## vanadium molybdenum telluride VMoTe4 in P-6m2
r²SCAN+rVV10 results
onset of opposite-spin states below the top of the valence band: 0.02 eV
CBM offset between the two spin channels: 0.10 eV

## Zr-Rh-Ir compound Zr2Rh3Ir3 in Pmmm
r2SCAN meta-GGA results
heat of formation: -0.8 eV per atom

## cesium thallium bromide CsTlBr4 in P2_12_12_1
r²SCAN+rVV10 results
heat of formation: -1.1 eV per atom

## Pd-Ag-Au compound PdAgAu2 in P4/mmm
r2SCAN meta-GGA results
remark: metallic, and in good metals electrons carry most of the heat
ratio of bulk modulus to shear modulus: 4.50
vl: 3.56 km s⁻¹
transverse elastic wave velocity vt: 1.47 km s⁻¹
average sound velocity: 1.67 km s⁻¹
ΘD: 194 K
theoretical minimum κL: 0.55 W m-1 K-1

## V-Mn-Pd compound V2MnPd9 in P4/mmm
r2SCAN meta-GGA results
principal EFG component Vzz at the V site: -1.73 ×10²¹ V/m²
vanadium electric field gradient (EFG) asymmetry parameter: 0.00
magnitude of e²qQ/h at the V site: 2.17 MHz
highest pure quadrupole resonance frequency of vanadium: 0.465 MHz
principal EFG component Vzz at the Mn site: 0.61 ×10²¹ V/m²
manganese electric field gradient (EFG) asymmetry parameter: 0.00

## Mg3Se2S in Cc
r²SCAN+rVV10 results
elastic stiffness C44: 15.8 GPa
elastic stiffness C55: 15.7 GPa
elastic stiffness C66: 21.6 GPa
elastic stiffness C15: 8.4 GPa
elastic stiffness C25: -8.2 GPa
elastic stiffness C35: 0.0 GPa

## CaYON in P4/mmm
r2SCAN meta-GGA results
heat of formation: -2.5 eV per atom

## Rb2SeBr2Cl4 in I4/mmm
r²SCAN+rVV10 results
Bader volume averaged over Rb sites: 27.5 Å^3
Bader volume averaged over Se sites: 14.0 Å^3
Bader volume averaged over Br sites: 34.5 Å^3
Bader volume averaged over Cl sites: 30.2 Å^3